Formula, Space group, System, Theory, Average distance from Sr to its 4 nearest neighbors [Å]
Ca2 Mg1 Si2 Sr1, Pmc2_1, 1 + 1 superlattice, PBE, 3.111